DFT results

When a N_S center in ordered ZnSe0.25S0.75 (P-43m, cubic) (an ordered alloy, with the pure elements as reservoirs) is calculated with r²SCAN with HSE06 band edges (remark: not checked against measurements), the formation energy ΔEf with the Fermi level at the center of the bandgap is 2.58 eV and the preferred defect charge q with the electron chemical potential at mid-gap is -1 e.